Computed values

crystal & symmetry & case & method & remark & result \\
\hline
Cs2K3NaH4Br2 & No. 38 & - & r2SCAN+D4 & doubtful & harmonic mean of the directional hole effective masses 2.435 mₑ \\
ScSnIO6 & P312 & - & HISS & - & elastic modulus C13 57.04 GPa; elastic modulus C33 103.7 GPa; elastic modulus C44 30.57 GPa; Poisson's ratio νH in the Hill approximation 0.374; longitudinal acoustic velocity (polycrystalline average) 5.196 km/s; polycrystalline shear wave velocity 2.330 km/s \\
Rb2LiIrCl6 & I4/m & - & PET-MAD-S 1.6 (machine-learned potential) & doubtful & formation energy per atom -1.64 eV per atom \\
CsLiGeF6 & P312 & - & HISS & - & compression modulus 27 GPa \\
Al2InGaTe2SeS & No. 8 & - & rVV10 & - & electron effective mass 0.21 mₑ \\
Ag2CuAsTe4 & No. 82 & (110) biaxial strain, ε = -1% & DFT (r2SCAN) & - & calculated electronic band gap 0.00 eV \\
Hf2SnSb3 (hafnium tin antimonide) & No. 115 & - & hybrid DFT (HSE06) & without LO-TO splitting & highest optical phonon frequency at Γ 200 cm^-1 \\
ordered In0.4Al0.6P & No. 119 & - & EV93 & - & calculated smallest direct gap 2.077 eV \\
tetragonal zircon BiVO4 & I41/amd & +1.6% uniaxial strain along [100], other dimensions held & hybrid DFT (HSE06) & - & calculated smallest direct gap 3.977 eV; strain energy per atom 1.958 meV atom⁻¹; tension-positive uniaxial stress 2.633 GPa \\
ordered GeSe0.5Te0.5 & No. 160 & - & r2SCAN+rVV10 & - & calculated electronic band gap 0.27 eV \\
B2NAs & Pmn21 & - & hybrid DFT (HSE06) & - & formation energy per atom 0.03 eV per atom \\
LaInSiSn & No. 47 & with the lattice vectors of LaInGaSn & hybrid DFT (HSE06) & - & DOS within ~0.2 eV of EF 0.452 states/eV per atom \\